Q: What does DD-RSH-CAM give for the point defect Sr(Ge) in ordered GeSe0.75S0.25 (P-1) (ordered alloy, Wyckoff position 2i with 1 S and 2 Se neighbors at an average distance of 2.53 Å)?
A: The nearest-neighbour Sr–S distance, charge state 0 is 2.97 Å and the Sr off-site displacement, q = 0 is 0.53 Å.

Task: estimate the r2SCAN result for the V(O)-La(Zr) associate in ordered Hf0.5Zr0.5O2 (Pc) (polar orthorhombic, layer-by-layer Hf/Zr ordering on (001), defect charge +1, O site (nearest neighbors: 2 Zr at 2.04–2.16 Å, 1 Hf at 2.13 Å)) (remark: such values missed their lab check).
Answer: O 1s E_B(defective) − E_B(pristine) in the initial-state picture for an atom 2.4 Å from the defect centre -0.03 eV, O 1s E_B(defective) − E_B(pristine) in the initial-state picture for an atom 2.5 Å from the defect centre 0.55 eV, O 1s E_B(defective) − E_B(pristine) in the initial-state picture for an atom 2.6 Å from the defect centre -0.04 eV, O 1s E_B(defective) − E_B(pristine) in the initial-state picture for an atom 2.7 Å from the defect centre -0.14 eV, initial-state ΔE_B(O 1s), defective minus perfect crystal, for a single atom 2.8 Å from the defect centre (lower signed value of 2 site types there) -0.04 eV and initial-state O 1s core-level shift (CLS, binding-energy scale) from pristine bulk for one atom in the shell 2.8 Å from the defect center, higher in value of the shell's 2 site classes 0.34 eV

Task: estimate the r²SCAN on r²SCAN+rVV10 geometries result for the reaction Zn-O + NH3 → Zn-NH2 + H-O of one molecule with one Zn-O bond in InGaZnO4 glass (one 1.97 Å bond taken as typical, Zn (attacked, 5 O neighbours) and O (leaving, 1 Ga, 1 Zn and 1 In neighbours at 99° and 126° to the bond)) (remark: barely checked against measurements; a learned potential made the glass; other bonds change too; probably about 0.2 eV too low, to judge by coupled cluster on molecules; the search is unsure in glasses with a metal; includes the molecule's move from another atom, where it may react more easily; the attacked bond doesn't fully break).
Answer: barrier to reaction from the molecule's energetically most favourable state beside the bond 1.23 eV

Task: estimate the r2SCAN result for Au on Al's site in RhAl (Pm-3m) (rich limits set by the pure elements or spontaneous vacancies, ignoring other compounds) (remark: not checked against measurements).
Answer: solution energy of Au under Rh-rich conditions, relative to bulk Au 0.46 eV and solution energy of Au under Al-rich conditions, relative to bulk Au 2.24 eV

Task: estimate the r²SCAN+rVV10//rev-vdW-DF2 result for CH2CHCHCH2-precovered Mo(110) (1.8 CH2CHCHCH2 per nm²) with adsorbed CH3CH(CH3)OH (in-plane cell area 1.12 nm²) (remark: the same calculation in rev-vdW-DF2 missed its lab check on clean surfaces; the layer has a lower arrangement that the search missed).
Answer: binding energy to the surface (negative if bound) -0.96 eV and adsorption energy penalty vs. the clean surface (positive = weaker binding) 0.24 eV

Task: estimate the optB88-vdW//rev-vdW-DF2 result for SiH3SiH2SiH2 adsorbed on Si-terminated TaSi2(10-12) precovered with 7.9 Br per nm² (1.53 nm² cell) (remark: the same calculation in rev-vdW-DF2 missed its lab check on clean surfaces; the surface itself rearranges; the layer rearranges into a higher form than its reference, and a lower one may exist; an adsorbed state may be short-lived; the layer has a lower arrangement that the search missed; may include a further rebuilding of the surface).
Answer: adsorption energy penalty vs. the clean surface (positive = weaker binding) 1.30 eV

Q: What does HSE06 ΔSCF on r²SCAN+rVV10 geometries give for a surface Zn atom (bonded to 4 O, and to O of the adsorbate; 1.1 Å below the adsorbate-free surface's top heavy atom; one of 4 alike) beside reacted HCOOH (split into OH (on Zn) and CHO (on O and Zn)) on hydroxylated wz-ZnO(0001) (5.6 μ-OH nm⁻²) (areal coverage of 0.92 per square nanometer) (remark: the slab has an unscreened polarization field; the slab's own field lowers the top's lines by roughly 0.2 eV against the substrate's; other products may be lower)?
A: The Zn 2p3/2 binding energy shift relative to the substrate peak is 0.16 eV.

Task: estimate the r²SCAN+rVV10//rev-vdW-DF2 result for the reaction AlH3(N(CH3)3)* → AlH3* + N(CH3)3* on Al/Ir-terminated IrAl(110) precovered with 6.8 Cl per nm² (1.02 nm² cell) (remark: the same calculation in rev-vdW-DF2 missed its lab check on clean surfaces' barriers).
Answer: ΔE_TS relative to the clean surface (gas-phase reference for both) 0.63 eV